First-principles data

PBEsol run on V2AlScO8 (space group I-4m2) (remark: doubtful: two programs disagree under PBEsol) finished: energy of mixing from ScVO4 and AlVO4 in the I41/amd structure = 47.38 meV/atom